formula; system; method; remark; ¹⁷O NMR quadrupolar coupling parameter C_Q [MHz]
amorphous InGaZnO4 (cooled at 270 K/ps); "O atom (bonded to 2 In and 1 Zn; 3.39 Å from the defect) at an O vacancy (charge 0; the missing O was bonded to 1 In and 3 Zn; nearest metals In at 1.4 Å, Zn at 1.7 Å, Zn at 2.1 Å, Zn at 2.4 Å and Ga at 3.7 Å)"; LAK on r2SCAN geometries; "such values missed their lab check; a learned potential made the glass"; 3.99